Simulation summary

[r²SCAN] Ni3Sb2As2 (P2_1/c): cell volume per atom = 17.1 Å³ per atom
[HSE] Pt4CuAl7 (R3m), neutral Pt vacancy (site 3 of 4), 48-atom cell: average DOS within approximately ±0.4 eV of the Fermi level = 0.319 states/eV per atom
[HSE] BaTeSe2 (001) surface (C2/c), 14.4 Å film (remark: doubtful: it includes the strain energy of another functional's geometry): E_surf = 0.14 J/m^2
[EAM (force field)] PdAuAg (C2): Voigt–Reuss–Hill shear modulus = 37.92 GPa, aggregate Young's modulus Y (VRH) = 105.3 GPa, VRH Poisson's ratio = 0.388, aggregate compressional wave velocity VP = 3.824 km/s, transverse sound velocity vt of the polycrystalline aggregate = 1.635 km/s, Debye temperature derived from elastic moduli = 218.1 K
[r²SCAN] TiCu2Al (P4mm), neutral V_{Ti} (site 1 of 3), 48-atom cell: average nearest-neighbor outward relaxation at the defect site = -0.090 Å, maximum host-atom displacement = 0.232 Å
[GGA-PBEsol] Na2TaVSe4 (P-6m2): lowest ω_opt(Γ) (< 0 if imaginary) = 38.23 cm-1
[PET-OMat-S (machine-learned potential)] V6NiPt3 (Amm2): Voigt–Reuss–Hill shear modulus = 31.19 GPa, aggregate Young's modulus Y (VRH) = 89.23 GPa, frequency of the highest optical mode at Γ in the computed cell = 309.8 cm-1, VRH Poisson's ratio = 0.430, aggregate compressional wave velocity VP = 4.712 km/s, transverse sound velocity vt of the polycrystalline aggregate = 1.649 km/s
[r²SCAN] ScPd14Ag (P4/mmm), neutral O_{i}, 32-atom cell, from the pure elements: defect formation enthalpy ΔHf = -0.12 eV
[HSE] Ga3AlAs2Sb2 (C2), Sn substituting for Ga (site 2 of 2), 1 in 12: computed largest energy gap near the Fermi level = 0.912 eV, computed highest occupied to lowest unoccupied eigenvalue gap = 0.000 eV
[r²SCAN] In3Te (110) surface (P4/mmm), 8.3 Å film (remark: doubtful): average DOS within approximately ±0.2 eV of the Fermi level = 0.267 states/eV per atom
[GGA-PBEsol] HfTi4W (Cmmm): ΔEf = 0.05 eV/atom
[r²SCAN] CaPb2Br6, Te_{Br} (next to 3 Pb) in a sheet, 1 in 18 (remark: doubtful): ionisation energy = 6.71 eV
[GGA-PBEsol] ZnCd5SnO8 (Immm): cell volume per atom = 13.3 Å³ per atom
[PET-OMAD-S (machine-learned potential)] Ta2MoCN2 (Pm): cell volume per atom = 11.2 Å³ per atom
[r²SCAN+SOC] Li2SrAsH (Cmcm), (100) surface, 4.2 Å film: ionisation energy = 3.63 eV
[PET-OMat-S (machine-learned potential)] ZrScTi2Ni8Al4 (I4/mmm): cell volume per atom = 13.4 Å³ per atom